Q: What does r2SCAN give for the (113) surface of BaCaSn₆ (P4/mmm, tetragonal)?
A: The surface energy is 0.36 J/m^2.

Task: estimate the r2SCAN result for ScTiCoZn (F4̄3m, cubic).
Answer: largest local moment 1.65 μ_B, volume magnetization μ0M 0.04 T and Fermi-level spin polarization magnitude 13 %

Task: estimate the r2SCAN result for Cs₄Cu₂Cd₅S₈ (Pnc2, orthorhombic).
Answer: ρ_calc 4.53 g/cm3, energy relative to competing phases 5 meV/atom and E_coh per atom 3.05 eV per atom

Task: estimate the r2SCAN+rVV10 result for chalcopyrite NaPN2 (I-42d).
Answer: total magnetic moment per atom 0.00 μ_B/atom

Q: What does r2SCAN give for the (101) surface of ZnGaTiN₃ (P2₁, monoclinic)?
A: The ionisation energy is 5.96 eV.

Q: What does r2SCAN give for Al₈Si₁₅As₉ (P4̄m2, tetragonal) (temperature: 300) (remark: without scattering by electrons)?
A: The Tr(κL)/3 of the isotopically pure material at room temperature (BTE, r2SCAN functional) is 33.88 W/(m·K).

Q: What does r2SCAN0 give for PrLuTeO₆ (I4, tetragonal)?
A: The ΔHf is -2.56 eV per atom.

Q: What does a photodiode's simulation (drift-diffusion, with HSE06's gap and AMSET on r2SCAN's bands) give for YSbO₄ (P2/c, monoclinic) (wavelength: 193, thickness: 1000, diameter: 30, bias: 2, gap: HSE06, bands: semilocal)?
A: The photodiode cut-off frequency is 11.16 GHz, the QE (λ = 193 nm) is 100 %, the bandwidth-efficiency product is 11.16 GHz and the saturation photocurrent density is 1701.5 A/cm².

Task: estimate the r2SCAN+U result for Cu3GeTa3O11 (R-3c).
Answer: total magnetic moment per atom 0.00 μ_B/atom

Task: estimate the r2SCAN result for Y6C2O2N (C2/m).
Answer: compression modulus 121 GPa

Task: estimate the optB86b-vdW result for GeSe₂ (P3̄m1, trigonal).
Answer: ΔHf -0.14 eV per atom
Experiment gives GeSe2 (phase not stated) a formation enthalpy of -93.2 kJ/mol (single crystal, 298.15 K, mean of two discrepant calorimetric methods, uncertainty 12 kJ/mol, fluorine combustion).

Task: estimate the r2SCAN result for Mg₂SbN₃ (Imm2, orthorhombic) (temperature: 300).
Answer: LTC in the direction of easiest heat flow at room temperature from the phonon Boltzmann equation at the r2SCAN level 76.59 W/(m·K), Tr(κL)/3 of the isotopically pure material at room temperature (BTE, r2SCAN functional) 58.30 W/(m·K), relative weight of four-phonon processes in the scattering of heat-conducting phonons at room temperature (r2SCAN Boltzmann transport) 2.4 %, r2SCAN BTE mean free path Λ50 at 50% thermal conductivity accumulation at room temperature 172.9 nm, r2SCAN-BTE κl ∥ a at room temperature 43.69 W/(m·K) and lattice contribution to the thermal conductivity along b at room temperature (Boltzmann transport, r2SCAN meta-GGA) 76.59 W/(m·K)